## ordered ZnS0.2Se0.4Te0.4 [Cm]
PET-OMat-S (machine-learned potential) results
remark: without LO-TO splitting
ω_max(Γ): 278 cm⁻¹

## ordered Cd0.2Zn0.8Se0.8Te0.2 [R3m], (11-20) face, d_slab = 6.1 Å
hybrid DFT (HSE06) results
surface energy γ: 0.3 J m-2

## Cr8N [P42/mnm], (100) face, d_slab = 4.1 Å
hybrid DFT (HSE06) results
work function Φ: 4.9 eV

## Cu2SnTe3 [Imm2]
DFT (r2SCAN) results
electronic DOS in a window of about ±0.4 eV centered on the Fermi energy: 0.169 states/eV per atom